Simulation summary

Calculations on bulk non-polar orthorhombic (Pbcn) HfO2 with LDA on r2SCAN+rVV10 geometries (remark: not checked against measurements) yield an energy relative to the bulk monoclinic (P21/c) phase of 184.9 meV per cation.